Calculated properties

crystal	symmetry	case	functional	result
ordered In0.2Ga0.8P	R3m, No. 160	-	PET-MAD-S 1.6+D3(BJ) (machine-learned potential)	V/N 21.0 Å3/atom
InMo4C2As	P-6m2, No. 187	on the lattice of V4InC2As	PBEsol+DMFT	largest long-lived d-shell local moment in the paramagnetic state 0.106 Bohr magnetons; maximum short-time (τ = 0) d-shell moment 1.741 Bohr magnetons; m*/m_band 1.097